Calculated properties

Zr₃SeS₅ (R3) (-0.5% biaxial strain in the (0001) plane) was studied in DD-RSH-CAM, where its theoretical band gap equals 1.8 eV. Ni₃PdSi₈ (Pm-3m) was studied in DFT-HSE06, where its theoretical band gap equals 0.0 eV. Within DFT-r2SCAN, ZrCoNiSi₂ (I-4m2) is found to have a theoretical band gap of 0.0 eV. Within DFT-PBEsol, MoCo2Al3 (P4/mmm) is found to have a theoretical band gap of 0.0 eV.